First-principles data

Within MACE-MPA-0+D3(BJ) (machine-learned potential), trigonal Cs3Sb2Br9 (No. 164) (-1% strain applied along the [1-100] axis) is found to have a lowest optical phonon frequency at Γ (imaginary shown as negative) of 18.00 1/cm.
Within HSE06, trigonal InYbAl2O6 (No. 164) (at 10 GPa) (remark: 4f levels left out) is found to have a calculated direct gap E_g,dir of 5.056 eV.
Within MACE-MPA-0 (machine-learned potential), orthorhombic TiHf2NbSi8 (No. 25) is found to have a B_0 of 159 GPa.
trigonal ordered WS0.5Se1.5 (No. 156) was studied in PET-OMat-S (machine-learned potential) (remark: doubtful: it includes the strain energy of another functional's geometry), where its E_form equals -0.59 eV atom⁻¹.